According to HSE06 ΔSCF on r2SCAN+rVV10 geometries, a Si atom (bonded to 2 H and 2 N, and to O of the surface) of intact adsorbed SiH2(NHtBu)2 on surface-hydroxylated m-HfO2(-111) (2.3 OH_t and 2.3 OH_br per nm²) (coverage 0.76 per nm²) (remark: its lab check passed, but had no case like this) has a Si 2p3/2 BE (vs. E_vac of the adsorbate-free surface, one-point calibration to experiment) of 105.91 eV. According to PBEsol ΔSCF on r2SCAN+rVV10 geometries, a Si atom (in SiH; bonded to H, and to 4 Ni and Si of the surface) of reacted SiH2 (split into SiH (on Ni and Si) and H (on Ni)) on NiSi(010) (clean surface, Pnma indexing, b = shortest axis) (coverage 0.89 per nm²) (remark: its lab check passed, but had no case like this; the thin slab distorts; the surface is metastable, as it has a lower form; other products may be lower) has a Si 2p3/2 BE (vs. EF, one-point calibration to experiment) of 99.88 eV and a XPS chemical shift of Si 2p3/2 from the substrate component of 0.12 eV. According to r2SCAN ΔSCF on r2SCAN+rVV10 geometries, a Si atom (in SiH; bonded to H, and to O and 3 Ru of the surface; one of 2 alike) of reacted Si2H6 (split into 2 × SiH2 (on O and Ru) and 2 × H (on Ru)) on (2×2)-O/Ru(0001) (0.25 ML, hcp hollow) (coverage 0.99 per nm²) (remark: its lab check passed, but had no case like this; other products may be lower) has a Si 2p3/2 BE (vs. EF, one-point calibration to experiment) of 100.71 eV. According to PBEsol ΔSCF on r2SCAN+rVV10 geometries, a surface Si atom (bonded to F and 2 Si, and to C of the adsorbate; 1.4 Å below the adsorbate-free surface's top heavy atom) beside reacted acetic acid (inserted into a surface Si-Si bond) on Si(100)-(2×1), with one F on each dimer atom (coverage 0.85 per nm²) (remark: other products may be lower) has a Si 2p3/2 BE (vs. E_vac of the adsorbate-free surface, one-point calibration to experiment) of 106.83 eV and a XPS chemical shift of Si 2p3/2 from the substrate component of 1.20 eV.